formula & space group & functional & magnetic moment [μB/atom] \\
\hline
tetragonal Ni₅Zn₂B₂As & P4/mbm, No. 127 & DFT (r2SCAN) & 0.00 \\